Calculated properties

Al2Nb5C3 (#166); r²SCAN; V_zz at the Al nucleus -4.12 ×10²¹ V/m²; (V_xx − V_yy)/V_zz at the Al site 0.00; magnitude of the Al quadrupole coupling constant 14.6 MHz; highest nuclear quadrupole resonance frequency of aluminum 4.39 MHz